First-principles data

Fe-Pt-Ni compound FePtNi₆ in P4/mmm; SevenNet-0 (machine-learned potential); lowest optical phonon at the zone centre (negative if imaginary): 102.8 cm⁻¹
scandium gallium nitride Sc₄Ga₃N₇ in C2/m; PET-OMat-S (machine-learned potential); lowest optical phonon at the zone centre (negative if imaginary): -117.5 cm⁻¹
Bi2Te3 in R-3m; revPBE+D3(BJ) (remark: doubtful: the gap is so narrow that the bands may be inverted); electron effective mass: 0.08 m_e [observed: electron mass = 0.58 m_e (tetradymite, density-of-states)]
Cs2SiBrI5 in I4mm; PBEsol; lattice constant a: 7.946 Å; lattice constant c: 11.21 Å; density: 4.732 g/cm³; mean distance to the nearest neighbour: 2.898 Å
In₆P₅As in Cm; PBE (remark: doubtful: the gap is so narrow that the bands may be inverted); electron effective mass: 0.03 m_e
CdSnSbBi in Pmm2, (100) plane strained biaxially by -1%; rev-vdW-DF2; volume: 28.4 Å³/atom
antiperovskite Ca₃SnO, uniaxial strain ε = +2.25% along [001]; PBE; lowest optical phonon at the zone centre (negative if imaginary): 97.65 cm⁻¹
tantalum titanium vanadium carbide Ta₂TiVC₄ in P2/m, (010) plane strained biaxially by +2%; PBEsol; volume: 10.5 Å³/atom
HgPCl in R3m; PBE+D3(BJ); volume: 27.3 Å³/atom
ordered InGa₀.₅Al₀.₅O₃ in R3; SevenNet-0 (machine-learned potential); lowest optical phonon at the zone centre (negative if imaginary): 128.8 cm⁻¹
PbSb₂Te₄ in I-4m2; PBE; formation energy: -0.08 eV/atom
Mg-Tl-Al compound Mg₂TlAl in F-43m; MS2; volume: 22.1 Å³/atom
potassium manganese oxide KMn₈O₁₃ in R-3; r2SCAN; largest spin moment on one atom: 3.870 μB
indium gallium aluminum nitride InGaAlN₃ in P3m1, (0001) plane strained biaxially by -2.25%; MACE-MPA-0 (machine-learned potential); volume: 12.1 Å³/atom
Na4SbTaAs4 in I222; PBE; formation energy: -0.34 eV/atom
silica in C2/c; PBEsol; electron effective mass: 1.04 m_e [observed: SiO2 (amorphous): electron mass = 0.5 m_e (film, tunnelling effective mass, thermally grown thin oxide, Fowler-Nordheim tunnelling)]